S_Si in NiSi(010) (Ni/Si-terminated, site depth 3.3 Å), indices refer to a cell with b < a < c | rev-vdW-DF2 | S height above the topmost atoms of the clean surface -3.30 Å | shift of S from its lattice site 0.07 Å | r(S–nearest Ni) 2.21 Å | net Bader charge of S -0.54 e | maximum displacement of the host atoms 0.09 Å
subsurface interstitial S under the Al/Ru-terminated RuAl(110) surface, 1.3 S atoms/nm², most stable site 2.15 to 4.3 Å deep | rev-vdW-DF2 (remark: metastable, as a structure with a displaced host atom lies lower) | S height above the topmost atoms of the clean surface -2.88 Å | r(S–nearest Al) 2.11 Å | r(S–nearest Ru) 2.21 Å | net Bader charge of S -1.08 e